chalcopyrite MgSiSb2 was studied in DD-r²SCANH, where its theoretical minimum direct band gap equals 1.534 eV.

Within AM05, Ba5Sb2OSe (space group P4/mmm) is found to have a formation enthalpy of -1.72 eV/atom.

Within HSE06 hybrid DFT, CsTaO3 (space group Pm-3m) is found to have a theoretical band gap Eg of 3.12 eV.

Within DFT (PBEsol), Ti4ZnInC2 (space group P-6m2) is found to have a B0 of 135 GPa.

Within HSE06 hybrid DFT, TaMoN (tantalum molybdenum nitride) (space group No. 129) (remark: without LO-TO splitting) is found to have a top zone-centre optical mode of 618 cm-1.

Within DD-r²SCANH, Hf2SnS5Se (space group No. 156) is found to have a theoretical minimum direct band gap of 2.453 eV.

ZrGeO4 (space group No. 65) was studied in N12, where its softest optical mode frequency at q = 0 (negative if unstable) equals 137.3 cm-1, its ε∞ (isotropic average) equals 4.670 and its long-wavelength index of refraction (isotropic average) equals 2.161.

Within OFR2, intermetallic TaWMo4 (space group No. 65) is found to have a cell volume per atom of 15.8 A^3/atom.

PbMnF6 (lead manganese fluoride) (space group No. 166) was studied in HSE06 hybrid DFT, where its theoretical band gap Eg equals 4.43 eV.

Na2LiO3 (sodium lithium oxide) (space group No. 8) was studied in MACE-MPA-0 (machine-learned potential), where its GH equals 6.21 GPa, its aggregate Young's modulus Y (VRH) equals 17.81 GPa, its highest phonon frequency at q = 0 for the cell used in the calculation equals 868.3 cm-1, its ν_VRH equals 0.434, its longitudinal acoustic velocity (polycrystalline average) equals 5.037 km/s and its speed of sound (shear waves, polycrystal) equals 1.719 km/s.

Within PET-OMat-S (machine-learned potential), Hg5S4Se (space group Imm2) is found to have a GH of 16.49 GPa, an aggregate Young's modulus Y (VRH) of 44.33 GPa, a ν_VRH of 0.344, a longitudinal acoustic velocity (polycrystalline average) of 3.092 km/s, a speed of sound (shear waves, polycrystal) of 1.508 km/s and a Debye temperature ΘD from the average sound velocity of 166.7 K.

γ-TiAl was studied in DFT-LDA, where its density of states within about 0.2 eV of the Fermi energy equals 0.895 states/eV per atom and its average Fermi velocity equals 3.712 10⁵ m/s.

Within DSH, CaSnP2 (calcium tin phosphide) (space group No. 122) is found to have a theoretical minimum direct band gap of 2.215 eV.

beta-BeO (+2.4% equibiaxial strain in (100)) was studied in DFT (PBEsol), where its softest optical mode frequency at q = 0 (negative if unstable) equals 190.5 cm-1, its mean phonon thermal conductivity κph at a temperature of 300 K equals 167.2 W/(m K), its phonon thermal conductivity perpendicular to the c-axis at room temperature equals 133.4 W/(m K), its κL,c(300 K) equals 234.8 W/(m K) and its average lattice thermal conductivity of the isotopically pure crystal at room temperature equals 168.6 W/(m K). Experiment gives unstrained BeO (beryllia, P63mc) a thermal conductivity of 260 W/(m K) (298 K). Experiment gives unstrained BeO (bromellite, P63mc) a thermal conductivity of 370 W/(m K) (in the basal plane). Experiment gives unstrained BeO (wurtzite, P63mc) a thermal conductivity of 250 W/(m K) (ceramic).

Within r²SCANh, ordered Sn0.25Si0.75 (space group No. 156) is found to have a theoretical band gap Eg of 0.57 eV.

Within rev-vdW-DF2, Cs2NaIrCl6 (cesium sodium iridium chloride) (space group No. 225) (uniaxial strain ∥ [110]: -0.8%) is found to have a theoretical minimum direct band gap of 1.381 eV.